Computed values

PBEsol ΔSCF on r²SCAN+rVV10 geometries run on amorphous SiO2 with 4.1 OH groups/nm², C atom (in a molecule with no bond to the surface; bonded to 3 H and Si; one of 3 alike) of intact adsorbed SiMe3(OEt), coverage 0.69 per nm² (remark: not checked against measurements; one small patch, and a learned potential made the glass; the surface is metastable, as it has a lower form) finished: core-level C 1s binding-energy shift (relative to C bonded to 3 H and Si in gaseous SiMe3(OEt)) = -0.36 eV
PBEsol ΔSCF on r²SCAN+rVV10 geometries run on aminated m-HfO2(001) (3.8 μ-NH2 nm⁻², 3.8 μ-OH nm⁻²), C atom (in C2H3O2; bonded to 2 O and C) of reacted acetic acid (split into C2H3O2 (on Hf) and H (on N)), coverage 0.95 per nm² (remark: not checked against measurements; the surface is metastable, as it has a lower form; other products may be lower; less sure, as electrons probably drifted into a level that the hole pulls down) finished: chemical shift ΔEb of the carbon 1s binding energy relative to carbon bonded to 2 oxygen atoms and to carbon in AcOH vapour = -2.17 eV
r²SCAN ΔSCF on r²SCAN+rVV10 geometries run on Mo(110)-(2×1)-O (θ = 1/2, 3-fold hollow sites), C atom (bonded to 3 H and Al; one of 2 alike) of intact adsorbed AlMe2Cl, coverage 0.89 per nm² (remark: not checked against measurements; at best metastable, as a reacted form is lower) finished: C 1s binding energy shift relative to C bonded to 3 H and Al in gas-phase AlMe2Cl, with the work function of the adsorbate-free surface added = -1.52 eV, initial-state part of the C 1s shift (relative to C bonded to 3 H and Al in gaseous AlMe2Cl, after adding the adsorbate-free surface's work function) = -0.02 eV, final-state (screening) part of the C 1s shift (relative to C bonded to 3 H and Al in gaseous AlMe2Cl, after adding the adsorbate-free surface's work function) = -1.50 eV